Simulation summary

According to HSE06, monoclinic (CH3NH3)2NaRuCl6 (space group C2/m, no. 12) has a maximum absolute site-projected moment within Ru spheres of 0.77 μ_B.